Relaxed structures from a DFT study of IrCl3 adsorbed on Si-terminated IrSi(011) (axes b < a < c) precovered with 7.6 Cl per nm²

They can include metastable forms and reference structures, such as a clean host or a free molecule. Learned potentials proposed many of the starting structures, and made any amorphous part.

A slab (Cl15Ir49Si48), relaxed in rev-vdW-DF2 with the first 48 atoms held:
112
Lattice="13.176 0 0 -5.5698 11.9409 0 0 0 25" pbc="T T F"
Si 6.923 2.416 6
Si -0.296 2.818 6
Si 2.237 5.401 6
Si 8.194 5.803 6
Si -2.449 8.386 6
Si 3.507 8.788 6
Si 6.04 11.371 6
Si -1.179 11.774 6
Ir 0.398 0.6 6.788
Ir 4.62 2.107 6.788
Ir 8.888 3.585 6.788
Ir -0.066 5.092 6.788
Ir 4.201 6.571 6.788
Ir 8.423 8.078 6.788
Ir -0.485 9.556 6.788
Ir 3.737 11.063 6.788
Ir 6.696 0.194 7.05
Ir 10.963 1.672 7.05
Ir 2.009 3.179 7.05
Ir 6.277 4.657 7.05
Ir -2.677 6.164 7.05
Ir 1.59 7.643 7.05
Ir 5.812 9.15 7.05
Ir -3.096 10.628 7.05
Si 2.703 0.961 7.837
Si 8.66 1.364 7.837
Si 11.193 3.947 7.837
Si 3.973 4.349 7.837
Si 6.506 6.932 7.837
Si -0.713 7.334 7.837
Si 1.82 9.917 7.837
Si 7.777 10.319 7.837
Si 12.434 0.724 8.916
Si 5.215 1.126 8.916
Si 7.747 3.709 8.916
Si 0.528 4.111 8.916
Si 3.061 6.694 8.916
Si 9.018 7.096 8.916
Si -1.625 9.68 8.916
Si 4.331 10.082 8.916
Ir 10.131 0.415 9.704
Ir 1.222 1.894 9.704
Ir 5.444 3.401 9.704
Ir 9.712 4.879 9.704
Ir 0.758 6.386 9.704
Ir 5.025 7.864 9.704
Ir -3.929 9.371 9.704
Ir 0.339 10.849 9.704
Ir 7.09 5.943 9.919
Ir -1.851 7.486 9.875
Ir 2.416 8.956 9.942
Ir 6.644 10.46 9.912
Ir -2.272 11.934 9.946
Ir 7.539 1.512 9.994
Ir -1.371 2.981 9.965
Ir 2.847 4.497 9.977
Si -1.171 5.277 10.719
Si 3.513 2.281 10.81
Si 9.53 2.671 10.784
Si 4.825 5.649 10.784
Si 7.383 8.204 10.778
Si 0.137 8.629 10.759
Si -4.568 11.607 10.816
Si 2.647 11.231 10.852
Si 0.166 2.163 11.833
Si 6.118 2.584 11.834
Si 1.408 5.561 11.833
Si 3.933 8.213 11.823
Si -0.712 11.148 11.85
Si 5.251 11.522 11.841
Si 8.607 5.216 11.852
Si -3.271 8.559 11.867
Ir -2.549 6.315 12.435
Ir 6.001 9.292 12.454
Ir 11.06 1.864 12.634
Ir 2.085 3.357 12.647
Ir 1.675 7.842 12.615
Ir -2.977 10.877 12.591
Ir 6.798 0.366 12.657
Ir 6.365 4.89 12.652
Ir 8.416 2.921 12.833
Ir -0.968 8.902 12.759
Ir 4.209 1.52 12.931
Ir -0.522 4.458 12.858
Ir 3.713 5.91 12.862
Ir 8.052 7.501 13.001
Ir 3.378 10.423 12.953
Ir 7.602 11.888 12.97
Si 5.655 7.067 13.474
Si 10.368 4.156 13.656
Si -0.49 6.72 13.688
Si 1.039 9.986 13.677
Si 9.025 0.763 13.753
Si 1.985 1.076 13.761
Si 4.308 3.757 13.764
Si 8.167 9.736 13.818
Cl 0.819 3.737 14.739
Cl 7.161 3.866 14.742
Cl 5.565 0.737 14.784
Cl 11.858 0.905 14.776
Cl 2.416 6.85 14.75
Cl -3.162 9.881 15.005
Ir 6.49 8.477 15.126
Cl 4.42 9.699 15.19
Cl 8.303 6.999 15.494
Cl 10.342 4.191 15.725
Cl -0.695 6.877 15.735
Cl 1 9.869 15.745
Cl 8.85 0.875 15.814
Cl 2.04 1.047 15.836
Cl 4.18 3.889 15.828
Cl 6.227 8.599 17.368

A slab (Cl15Ir49Si48), relaxed in rev-vdW-DF2 with the first 48 atoms held:
112
Lattice="13.176 0 0 -5.5698 11.9409 0 0 0 25" pbc="T T F"
Si 6.923 2.416 6
Si -0.296 2.818 6
Si 2.237 5.401 6
Si 8.194 5.803 6
Si -2.449 8.386 6
Si 3.507 8.788 6
Si 6.04 11.371 6
Si -1.179 11.774 6
Ir 0.398 0.6 6.788
Ir 4.62 2.107 6.788
Ir 8.888 3.585 6.788
Ir -0.066 5.092 6.788
Ir 4.201 6.571 6.788
Ir 8.423 8.078 6.788
Ir -0.485 9.556 6.788
Ir 3.737 11.063 6.788
Ir 6.696 0.194 7.05
Ir 10.963 1.672 7.05
Ir 2.009 3.179 7.05
Ir 6.277 4.657 7.05
Ir -2.677 6.164 7.05
Ir 1.59 7.643 7.05
Ir 5.812 9.15 7.05
Ir -3.096 10.628 7.05
Si 2.703 0.961 7.837
Si 8.66 1.364 7.837
Si 11.193 3.947 7.837
Si 3.973 4.349 7.837
Si 6.506 6.932 7.837
Si -0.713 7.334 7.837
Si 1.82 9.917 7.837
Si 7.777 10.319 7.837
Si 12.434 0.724 8.916
Si 5.215 1.126 8.916
Si 7.747 3.709 8.916
Si 0.528 4.111 8.916
Si 3.061 6.694 8.916
Si 9.018 7.096 8.916
Si -1.625 9.68 8.916
Si 4.331 10.082 8.916
Ir 10.131 0.415 9.704
Ir 1.222 1.894 9.704
Ir 5.444 3.401 9.704
Ir 9.712 4.879 9.704
Ir 0.758 6.386 9.704
Ir 5.025 7.864 9.704
Ir -3.929 9.371 9.704
Ir 0.339 10.849 9.704
Ir 7.109 5.96 9.891
Ir -1.846 7.472 9.929
Ir 3.317 0.005 9.985
Ir 7.564 1.54 10.01
Ir -1.355 3.006 10.007
Ir 2.838 4.496 9.952
Ir 2.435 8.969 9.971
Ir 6.654 10.466 9.966
Si 4.806 5.658 10.743
Si 3.506 2.3 10.762
Si 9.583 2.66 10.828
Si 7.316 8.234 10.803
Si 0.139 8.622 10.78
Si 2.638 11.249 10.781
Si -4.539 11.615 10.792
Si -1.228 5.307 10.852
Si 8.593 5.162 11.741
Si 6.079 2.528 11.836
Si 1.437 5.542 11.825
Si 3.979 8.114 11.839
Si -0.725 11.065 11.835
Si 5.247 11.541 11.837
Si 0.165 2.144 11.853
Si -3.265 8.479 11.866
Ir 6.273 4.824 12.501
Ir 6.781 0.314 12.611
Ir 2.132 3.331 12.602
Ir 1.687 7.811 12.592
Ir 5.933 9.308 12.596
Ir -3.019 10.753 12.624
Ir 11.031 1.892 12.729
Ir 8.274 2.864 12.737
Ir -2.6 6.353 12.701
Ir 4.176 1.381 12.815
Ir -0.46 4.435 12.907
Ir 3.749 5.907 12.856
Ir 7.995 7.361 12.911
Ir -0.923 8.864 12.864
Ir 3.322 10.397 12.859
Ir 7.568 11.858 12.877
Si 9.002 0.73 13.678
Si 1.964 0.992 13.712
Si 4.417 3.689 13.675
Si -0.399 6.691 13.734
Si 8.148 9.625 13.7
Si 1.077 9.959 13.699
Si 5.766 6.907 13.76
Ir 8.739 4.999 14.125
Si 10.767 3.913 14.177
Cl 5.571 0.688 14.719
Cl 1.011 3.701 14.736
Cl 2.466 6.821 14.724
Cl 4.7 9.647 14.723
Cl -2.169 9.82 14.747
Cl 11.881 0.753 14.776
Cl 8.802 0.87 15.729
Cl 4.427 3.658 15.736
Cl 2.052 0.891 15.777
Cl -0.56 6.771 15.797
Cl 5.729 6.888 15.82
Cl 8.018 9.587 15.766
Cl 1.175 9.859 15.764
Cl 7.851 4.311 16.067
Cl 11.223 3.625 16.183

A slab (Cl15Ir49Si48), relaxed in rev-vdW-DF2 with the first 48 atoms held:
112
Lattice="13.176 0 0 -5.5698 11.9409 0 0 0 25" pbc="T T F"
Si 6.923 2.416 6
Si -0.296 2.818 6
Si 2.237 5.401 6
Si 8.194 5.803 6
Si -2.449 8.386 6
Si 3.507 8.788 6
Si 6.04 11.371 6
Si -1.179 11.774 6
Ir 0.398 0.6 6.788
Ir 4.62 2.107 6.788
Ir 8.888 3.585 6.788
Ir -0.066 5.092 6.788
Ir 4.201 6.571 6.788
Ir 8.423 8.078 6.788
Ir -0.485 9.556 6.788
Ir 3.737 11.063 6.788
Ir 6.696 0.194 7.05
Ir 10.963 1.672 7.05
Ir 2.009 3.179 7.05
Ir 6.277 4.657 7.05
Ir -2.677 6.164 7.05
Ir 1.59 7.643 7.05
Ir 5.812 9.15 7.05
Ir -3.096 10.628 7.05
Si 2.703 0.961 7.837
Si 8.66 1.364 7.837
Si 11.193 3.947 7.837
Si 3.973 4.349 7.837
Si 6.506 6.932 7.837
Si -0.713 7.334 7.837
Si 1.82 9.917 7.837
Si 7.777 10.319 7.837
Si 12.434 0.724 8.916
Si 5.215 1.126 8.916
Si 7.747 3.709 8.916
Si 0.528 4.111 8.916
Si 3.061 6.694 8.916
Si 9.018 7.096 8.916
Si -1.625 9.68 8.916
Si 4.331 10.082 8.916
Ir 10.131 0.415 9.704
Ir 1.222 1.894 9.704
Ir 5.444 3.401 9.704
Ir 9.712 4.879 9.704
Ir 0.758 6.386 9.704
Ir 5.025 7.864 9.704
Ir -3.929 9.371 9.704
Ir 0.339 10.849 9.704
Ir -1.368 2.981 9.903
Ir 2.848 4.473 9.931
Ir -1.856 7.462 9.918
Ir 2.428 8.969 9.916
Ir 6.654 10.467 9.939
Ir 3.335 0.013 10.002
Ir 7.524 1.497 9.95
Ir 7.118 5.981 10.011
Si -1.171 5.263 10.732
Si 3.515 2.303 10.794
Si 9.51 2.647 10.759
Si 7.327 8.271 10.751
Si 0.062 8.666 10.8
Si 2.629 11.24 10.79
Si -4.508 11.593 10.759
Si 4.802 5.635 10.861
Si 6.135 2.522 11.829
Si 8.663 5.088 11.835
Si 1.517 5.505 11.82
Si 3.928 8.055 11.832
Si -3.188 8.509 11.814
Si 0.186 2.095 11.858
Si -0.644 11.101 11.861
Si 5.267 11.499 11.854
Ir 1.603 7.796 12.402
Ir 11.043 1.827 12.501
Ir 5.93 9.268 12.526
Ir 6.859 0.378 12.638
Ir 2.141 3.325 12.632
Ir -2.541 6.331 12.579
Ir -2.964 10.733 12.649
Ir 6.369 4.759 12.654
Ir 4.195 1.365 12.848
Ir -0.51 4.302 12.78
Ir 7.992 7.318 12.8
Ir 3.326 10.324 12.842
Ir 7.568 11.828 12.767
Ir 8.524 2.92 12.908
Ir 3.765 5.93 12.97
Ir -0.771 9.027 13.124
Si -0.289 6.563 13.433
Si 8.133 9.615 13.615
Si 9.188 0.684 13.666
Si 1.915 0.987 13.682
Si 4.332 3.66 13.726
Si 5.789 6.948 13.749
Si 10.529 3.887 13.751
Si 1.311 9.824 13.991
Cl 5.608 0.649 14.743
Cl 0.864 3.68 14.73
Cl 9.453 6.684 14.704
Cl 4.717 9.499 14.687
Cl 7.246 3.804 14.762
Cl -2.16 9.894 14.81
Ir 0.788 7.677 15.015
Cl 2.728 6.479 15.345
Cl 9.468 0.681 15.711
Cl 1.915 0.884 15.748
Cl 7.951 9.733 15.672
Cl 4.247 3.582 15.794
Cl 10.679 3.924 15.806
Cl 6.024 6.823 15.805
Cl 1.577 10.178 16.074
Cl -0.575 7.396 16.828

A slab (Cl15Ir49Si48), relaxed in rev-vdW-DF2 with the first 48 atoms held:
112
Lattice="13.176 0 0 -5.5698 11.9409 0 0 0 25" pbc="T T F"
Si 6.923 2.416 6
Si -0.296 2.818 6
Si 2.237 5.401 6
Si 8.194 5.803 6
Si -2.449 8.386 6
Si 3.507 8.788 6
Si 6.04 11.371 6
Si -1.179 11.774 6
Ir 0.398 0.6 6.788
Ir 4.62 2.107 6.788
Ir 8.888 3.585 6.788
Ir -0.066 5.092 6.788
Ir 4.201 6.571 6.788
Ir 8.423 8.078 6.788
Ir -0.485 9.556 6.788
Ir 3.737 11.063 6.788
Ir 6.696 0.194 7.05
Ir 10.963 1.672 7.05
Ir 2.009 3.179 7.05
Ir 6.277 4.657 7.05
Ir -2.677 6.164 7.05
Ir 1.59 7.643 7.05
Ir 5.812 9.15 7.05
Ir -3.096 10.628 7.05
Si 2.703 0.961 7.837
Si 8.66 1.364 7.837
Si 11.193 3.947 7.837
Si 3.973 4.349 7.837
Si 6.506 6.932 7.837
Si -0.713 7.334 7.837
Si 1.82 9.917 7.837
Si 7.777 10.319 7.837
Si 12.434 0.724 8.916
Si 5.215 1.126 8.916
Si 7.747 3.709 8.916
Si 0.528 4.111 8.916
Si 3.061 6.694 8.916
Si 9.018 7.096 8.916
Si -1.625 9.68 8.916
Si 4.331 10.082 8.916
Ir 10.131 0.415 9.704
Ir 1.222 1.894 9.704
Ir 5.444 3.401 9.704
Ir 9.712 4.879 9.704
Ir 0.758 6.386 9.704
Ir 5.025 7.864 9.704
Ir -3.929 9.371 9.704
Ir 0.339 10.849 9.704
Ir 3.302 0.001 9.949
Ir 7.134 5.977 9.94
Ir 2.431 8.956 9.912
Ir 6.642 10.456 9.889
Ir 7.539 1.508 9.982
Ir -1.376 2.991 9.969
Ir 2.862 4.517 10.009
Ir -1.836 7.499 10.006
Si 4.879 5.655 10.723
Si 3.522 2.269 10.81
Si 9.526 2.657 10.798
Si -1.195 5.288 10.791
Si 7.342 8.245 10.791
Si 0.175 8.628 10.785
Si 2.636 11.231 10.815
Si -4.562 11.608 10.795
Si 0.141 2.134 11.825
Si 6.146 2.551 11.821
Si 8.687 5.143 11.845
Si 1.36 5.565 11.849
Si 3.949 8.154 11.839
Si -0.721 11.119 11.832
Si -3.272 8.534 11.851
Si 5.202 11.491 11.855
Ir 5.979 9.301 12.496
Ir 11.044 1.822 12.618
Ir 2.078 3.317 12.608
Ir 6.375 4.877 12.564
Ir 1.653 7.855 12.603
Ir -2.987 10.827 12.601
Ir 6.787 0.343 12.657
Ir 3.604 5.876 12.667
Ir -2.59 6.321 12.686
Ir -0.518 4.398 12.847
Ir -0.969 8.865 12.84
Ir 8.439 2.893 12.875
Ir 3.311 10.339 12.896
Ir 7.569 11.872 12.895
Ir 4.215 1.52 12.953
Ir 8.006 7.465 12.967
Si 4.334 3.785 13.583
Si 5.716 7.025 13.565
Si 9.019 0.676 13.738
Si 1.964 1.019 13.725
Si 10.436 3.99 13.727
Si -0.257 6.686 13.688
Si 1.044 9.95 13.716
Si 8.07 9.706 13.782
Cl 0.881 3.653 14.732
Cl 7.111 3.878 14.724
Cl -2.232 9.809 14.728
Cl 5.584 0.728 14.794
Cl 11.854 0.841 14.759
Cl 9.381 6.674 14.807
Cl 4.194 9.231 15.002
Ir 4.072 6.894 15.119
Cl 4.104 4.545 15.649
Cl -0.121 6.648 15.747
Cl 8.874 0.7 15.803
Cl 2.068 0.921 15.798
Cl 10.525 3.884 15.792
Cl 7.852 9.707 15.84
Cl 1.033 9.855 15.779
Cl 4.049 7.203 17.388

A slab (Cl15Ir49Si48), relaxed in rev-vdW-DF2 with the first 48 atoms held:
112
Lattice="13.176 0 0 -5.5698 11.9409 0 0 0 25" pbc="T T F"
Si 6.923 2.416 6
Si -0.296 2.818 6
Si 2.237 5.401 6
Si 8.194 5.803 6
Si -2.449 8.386 6
Si 3.507 8.788 6
Si 6.04 11.371 6
Si -1.179 11.774 6
Ir 0.398 0.6 6.788
Ir 4.62 2.107 6.788
Ir 8.888 3.585 6.788
Ir -0.066 5.092 6.788
Ir 4.201 6.571 6.788
Ir 8.423 8.078 6.788
Ir -0.485 9.556 6.788
Ir 3.737 11.063 6.788
Ir 6.696 0.194 7.05
Ir 10.963 1.672 7.05
Ir 2.009 3.179 7.05
Ir 6.277 4.657 7.05
Ir -2.677 6.164 7.05
Ir 1.59 7.643 7.05
Ir 5.812 9.15 7.05
Ir -3.096 10.628 7.05
Si 2.703 0.961 7.837
Si 8.66 1.364 7.837
Si 11.193 3.947 7.837
Si 3.973 4.349 7.837
Si 6.506 6.932 7.837
Si -0.713 7.334 7.837
Si 1.82 9.917 7.837
Si 7.777 10.319 7.837
Si 12.434 0.724 8.916
Si 5.215 1.126 8.916
Si 7.747 3.709 8.916
Si 0.528 4.111 8.916
Si 3.061 6.694 8.916
Si 9.018 7.096 8.916
Si -1.625 9.68 8.916
Si 4.331 10.082 8.916
Ir 10.131 0.415 9.704
Ir 1.222 1.894 9.704
Ir 5.444 3.401 9.704
Ir 9.712 4.879 9.704
Ir 0.758 6.386 9.704
Ir 5.025 7.864 9.704
Ir -3.929 9.371 9.704
Ir 0.339 10.849 9.704
Ir 7.538 1.481 9.926
Ir 2.832 4.478 9.908
Ir 7.112 5.975 9.944
Ir -1.852 7.478 9.944
Ir 2.434 8.949 9.885
Ir 3.328 0.009 10.025
Ir -1.377 2.996 10.02
Ir 6.649 10.456 9.951
Si 3.516 2.313 10.721
Si 0.149 8.613 10.729
Si -1.163 5.298 10.755
Si 4.742 5.685 10.805
Si 7.312 8.253 10.786
Si 2.65 11.211 10.778
Si -4.54 11.598 10.798
Si 9.483 2.653 10.853
Si 0.151 2.095 11.823
Si 6.207 2.518 11.807
Si 8.642 5.107 11.848
Si -3.24 8.489 11.819
Si -0.679 10.997 11.838
Si 5.232 11.497 11.83
Si 1.527 5.513 11.855
Si 3.981 8.069 11.862
Ir 6.293 4.823 12.462
Ir 1.659 7.79 12.468
Ir 6.833 0.333 12.565
Ir 2.173 3.316 12.563
Ir -2.528 6.298 12.599
Ir 5.952 9.318 12.602
Ir -2.998 10.704 12.65
Ir 4.173 1.249 12.723
Ir 11.035 1.786 12.671
Ir -0.493 4.305 12.776
Ir 8.433 2.963 12.936
Ir 8.009 7.356 12.86
Ir -0.869 8.844 12.875
Ir 3.314 10.326 12.864
Ir 7.606 11.874 12.893
Ir 3.856 5.997 13.068
Si 4.401 3.491 13.454
Si -0.198 6.613 13.638
Si 9.003 0.682 13.699
Si 1.992 0.958 13.713
Si 10.465 3.997 13.729
Si 8.159 9.648 13.703
Si 5.874 7.004 13.844
Si 1.156 9.8 13.766
Cl 5.556 0.603 14.675
Cl 0.876 3.559 14.667
Cl 9.431 6.61 14.735
Cl -2.14 9.723 14.745
Cl 11.889 0.822 14.777
Cl 4.688 9.535 14.753
Ir 5.364 4.767 15.019
Cl 7.277 3.589 15.408
Cl 3.254 5.714 15.514
Cl -0.142 6.571 15.707
Cl 8.876 0.65 15.767
Cl 2.208 0.929 15.776
Cl 10.664 3.88 15.789
Cl 8.05 9.738 15.772
Cl 1.214 9.759 15.826
Cl 6.242 7.025 15.993

A slab (Cl12Ir48Si48), relaxed in rev-vdW-DF2 with the first 48 atoms held:
108
Lattice="13.176 0 0 -5.5698 11.9409 0 0 0 25" pbc="T T F"
Si 6.923 2.416 6
Si -0.296 2.818 6
Si 2.237 5.401 6
Si 8.194 5.803 6
Si -2.449 8.386 6
Si 3.507 8.788 6
Si 6.04 11.371 6
Si -1.179 11.774 6
Ir 0.398 0.6 6.788
Ir 4.62 2.107 6.788
Ir 8.888 3.585 6.788
Ir -0.066 5.092 6.788
Ir 4.201 6.571 6.788
Ir 8.423 8.078 6.788
Ir -0.485 9.556 6.788
Ir 3.737 11.063 6.788
Ir 6.696 0.194 7.05
Ir 10.963 1.672 7.05
Ir 2.009 3.179 7.05
Ir 6.277 4.657 7.05
Ir -2.677 6.164 7.05
Ir 1.59 7.643 7.05
Ir 5.812 9.15 7.05
Ir -3.096 10.628 7.05
Si 2.703 0.961 7.837
Si 8.66 1.364 7.837
Si 11.193 3.947 7.837
Si 3.973 4.349 7.837
Si 6.506 6.932 7.837
Si -0.713 7.334 7.837
Si 1.82 9.917 7.837
Si 7.777 10.319 7.837
Si 12.434 0.724 8.916
Si 5.215 1.126 8.916
Si 7.747 3.709 8.916
Si 0.528 4.111 8.916
Si 3.061 6.694 8.916
Si 9.018 7.096 8.916
Si -1.625 9.68 8.916
Si 4.331 10.082 8.916
Ir 10.131 0.415 9.704
Ir 1.222 1.894 9.704
Ir 5.444 3.401 9.704
Ir 9.712 4.879 9.704
Ir 0.758 6.386 9.704
Ir 5.025 7.864 9.704
Ir -3.929 9.371 9.704
Ir 0.339 10.849 9.704
Ir -1.849 7.479 9.884
Ir 6.637 10.477 9.917
Ir -2.259 11.934 9.884
Ir 7.537 1.529 9.988
Ir -1.366 2.981 9.97
Ir 2.844 4.484 9.953
Ir 7.108 5.957 9.976
Ir 2.426 8.96 9.957
Si -1.162 5.268 10.727
Si 7.294 8.281 10.732
Si 0.136 8.621 10.746
Si -4.56 11.607 10.741
Si 3.518 2.262 10.777
Si 9.538 2.661 10.787
Si 4.823 5.636 10.778
Si 2.61 11.257 10.773
Si 0.147 2.088 11.839
Si 6.083 2.56 11.844
Si 1.43 5.499 11.824
Si 3.955 8.173 11.846
Si 8.624 5.099 11.88
Si -3.265 8.476 11.894
Si -0.754 11.083 11.856
Si 5.218 11.484 11.881
Ir -2.529 6.245 12.458
Ir -3.059 10.797 12.476
Ir 6.764 0.333 12.617
Ir 11.034 1.818 12.638
Ir 2.094 3.298 12.569
Ir 1.656 7.785 12.58
Ir 5.978 9.294 12.595
Ir 6.339 4.794 12.712
Ir 7.997 7.316 12.72
Ir 8.403 2.861 12.833
Ir -0.5 4.375 12.835
Ir -0.988 8.847 12.752
Ir 3.283 10.348 12.783
Ir 4.16 1.412 12.878
Ir 3.737 5.886 12.852
Ir 7.566 11.831 12.878
Si 5.703 7.087 13.413
Si 8.256 9.58 13.62
Si 0.988 9.938 13.633
Si 9.007 0.645 13.69
Si 4.291 3.685 13.716
Si 10.385 4.075 13.656
Si -0.449 6.655 13.653
Si 1.991 0.87 13.753
Cl 5.551 0.67 14.744
Cl 11.881 0.823 14.748
Cl 0.851 3.588 14.706
Cl 2.453 6.853 14.733
Cl 7.203 3.831 14.782
Cl 10.351 4.148 15.721
Cl -0.664 6.834 15.698
Cl 8.511 9.32 15.659
Cl 1.145 9.819 15.694
Cl 8.894 0.648 15.758
Cl 2.059 0.772 15.815
Cl 4.155 3.751 15.784
